Computed values

We ran PET-OMat-S (machine-learned potential) on CoNi3Pt4Se16 (P1) (remark: doubtful: it includes the strain energy of another functional's geometry) and found that its ΔEf is -0.33 eV atom⁻¹. We ran PET-OMat-S (machine-learned potential) on Ti2I5Br (Amm2) (remark: doubtful: it includes the strain energy of another functional's geometry) and found that its ΔEf is -1.01 eV atom⁻¹. When La4PdPS2 (P2/m) is calculated with BLYP, the ΔEf is -1.73 eV atom⁻¹. We ran r2SCAN+D4+SOC on In4Ga2SbP5 (C2/m) (remark: doubtful: it includes the strain energy of another functional's geometry) and found that its ΔEf is -0.04 eV atom⁻¹.